Simulation summary

Task: estimate the r²SCAN+U result for Cu₃VO₄ (space group I-42m).
Answer: density 5.52 g/cm³

Q: What does r2SCAN give for Hf2NiOs (space group Fm-3m)?
A: The volume is 16.6 Å³ per atom.

Q: What does r2SCAN give for CsMnPO₄ (space group P-3)?
A: The density is 3.86 g/cm³ and the cohesive energy is 5.06 eV/atom.

Task: estimate the r2SCAN result for VBrCl₂ (space group C2/m).
Answer: volume 26.0 Å³ per atom

Q: What does r²SCAN+rVV10 give for Ca₂N (space group R-3m)?
A: The formation energy is -0.93 eV per atom.

Task: estimate the r2SCAN result for Cs3Au3SbP (space group R3m).
Answer: magnetic moment 0.00 μB per atom

Task: estimate the r²SCAN+rVV10 result for RbCo₂TeO₆ (space group P312).
Answer: largest atomic moment 2.54 μB, magnetisation 0.00 T and lead of parallel spins over the best other order -1 meV per magnetic atom

Q: What does r²SCAN+rVV10 give for Cs₃MnAs₂ (space group Ibam)?
A: The largest atomic moment is 3.92 μB, the magnetisation is 0.21 T, the size of the spin polarisation at Fermi level is 100 % and the lead of parallel spins over the best other order is 20 meV per magnetic atom.

Task: estimate the r2SCAN result for Ta3MoB2 (space group Amm2).
Answer: computed band gap 0.00 eV

Q: What does r2SCAN give for YAlF₆ (space group R-3)?
A: The volume is 14.6 Å³ per atom.

Q: What does r²SCAN+rVV10 give for chalcopyrite CuBS₂?
A: The volume is 13.9 Å³ per atom.

Q: What does r2SCAN give for Ca₃P₂ (space group I-42d) (ISPIN = 1)?
A: The computed least direct gap is 1.57 eV.

Q: What does r²SCAN+U+rVV10 give for MnSiTeO₆ (space group P-31c)?
A: The computed band gap is 2.71 eV.

Q: What does r2SCAN give for K₂Cd₃Pb (space group P6₃/mmc)?
A: The volume is 30.3 Å³ per atom.

Task: estimate the PBE result for CsAgBr₂ (space group Cmcm).
Answer: formation energy -1.09 eV per atom

Q: What does HSE06 give for RbTlGeO₄ (space group I-4)?
A: The formation energy is -1.31 eV per atom.

Task: estimate the r2SCAN result for Mn₂CoP₂ (space group P-4m2).
Answer: magnetic moment 0.00 μB per atom

Q: What does r2SCAN give for Cs₂Be₂(SO₄)₃ (space group Imm2)?
A: The electronic permittivity by r2SCAN is 2.18.

Task: estimate the PBEsol+U+V (U and V by linear response) result for La₂FeAlO₆ (space group P2₁/c) (element: Fe).
Answer: largest moment of an atom by PBEsol+U+V 3.87 μB

Q: What does HSE06 give for Co₄I₃Br₉ (space group P1)?
A: The computed least direct gap is 2.66 eV and the computed band gap with spin-orbit coupling is 2.30 eV.

Task: estimate the r²SCAN+rVV10 result for FeOCl (space group Pmmn).
Answer: magnetic moment 0.00 μB per atom

Task: estimate the rev-vdW-DF2 result for N₂IO₆Br (space group P1).
Answer: formation energy -0.23 eV per atom

Q: What does HSE06 give for RbCuCl3 (space group C2/c)?
A: The computed least direct gap is 2.71 eV.

Q: What does r2SCAN give for Mn2Fe5Al (space group P4/mmm)?
A: The density is 6.90 g/cm³, the cohesive energy is 4.22 eV/atom and the states at Fermi level is 0.62 per eV per atom.

Task: estimate the r2SCAN result for CrB₃S₆ (space group R-3).
Answer: density 2.27 g/cm³, energy above competing phases 103 meV/atom and cohesive energy 4.51 eV/atom

Q: What does r2SCAN give for Lu5Ir6Ge6 (space group Im-3m)?
A: The magnetic moment is 0.00 μB per atom.

Q: What does r2SCAN give for V₃Cr₂B₂C₃ (space group Cmmm)?
A: The bulk modulus is 313 GPa.

Q: What does r²SCAN+rVV10 give for FeGa₄N₅ (space group C2)?
A: The volume is 11.3 Å³ per atom.

Q: What does PBE give for Zr₃Si₆C₆N₄ (space group P-3m1)?
A: The volume is 11.1 Å³ per atom.

Q: What does r²SCAN+U give for MgCdFe₄O₈ (space group F-43m)?
A: The magnetic moment is 0.00 μB per atom.

Task: estimate the HSE06 result for RbMn₂AsS (space group I4mm).
Answer: largest atomic moment 4.23 μB, magnetisation 0.00 T and lead of parallel spins over the best other order -316 meV per magnetic atom

Q: What does PBE give for ScZrCo₂Ga₂ (space group Pmn2₁)?
A: The volume is 15.6 Å³ per atom.